Within r2SCAN, a free-standing (0001) slab, 1.75 nm thick, of Mo1 P1 (P-6m2, No. 187) (11 atomic layers thick, Mo-terminated top and bottom, top side covered with 5.5 ordered N adatoms per nm², current in the [11-20] direction at 300 K) (remark: not checked against measurements) is found to have a width-normalized ballistic conductance at ΔEF = -0.2 eV of 9.94 G₀/nm, a width-normalized ballistic conductance at ΔEF = -0.1 eV of 10.0 G₀/nm, a width-normalized ballistic conductance at ΔEF = +0.1 eV of 9.68 G₀/nm and a width-normalized ballistic conductance at ΔEF = +0.2 eV of 9.41 G₀/nm.

Within r2SCAN on rescaled PBEsol geometries, a free-standing (0001) slab, 0.4 nm thick, of Co (P63/mmc, No. 194) (2-layer slab at 300 K, current in the [1-100] direction) (remark: not checked against measurements) is found to have a width-normalized ballistic conductance at ΔEF = -0.2 eV of 5.66 G₀/nm, a width-normalized ballistic conductance at ΔEF = -0.1 eV of 5.61 G₀/nm, a width-normalized ballistic conductance at ΔEF = +0.1 eV of 5.16 G₀/nm and a width-normalized ballistic conductance at ΔEF = +0.2 eV of 5.27 G₀/nm.

Within RPBE on rescaled r2SCAN geometries, a free-standing (101) slab, 2.96 nm thick, of Mo1 Si2 (I4/mmm, No. 139) (atomic layers: 30, termination: Si on Mo (both faces), unrelaxed first interlayer spacing: 0.99 Å, temperature: 300 K, current direction: [010]) (remark: not checked against measurements) is found to have a width-normalized ballistic conductance at ΔEF = -0.2 eV of 11.9 G₀/nm, a width-normalized ballistic conductance at ΔEF = -0.1 eV of 10.3 G₀/nm, a width-normalized ballistic conductance at ΔEF = +0.1 eV of 8.66 G₀/nm and a width-normalized ballistic conductance at ΔEF = +0.2 eV of 6.99 G₀/nm.

Within RPBE on rescaled r2SCAN geometries, a free-standing (001) slab, 1.07 nm thick, of Si2 Ti1 (Fddd, No. 70) (lattice parameters ordered a < b < c, thickness 5 atomic layers, top face covered with an ordered layer of adsorbed fluorine at 5.1 atoms/nm², [100] transport at 300 K) (remark: not checked against measurements) is found to have a ballistic-limit G/W of 5.39 G₀/nm, a ballistic conductance normalised to cross-sectional area of 0.388 ×10¹⁵ S/m², a ballistic conductance per unit area normalised by its bulk value of 0.587 and a ratio of electrical conductivity to that of the bulk for a common constant relaxation time of 0.390.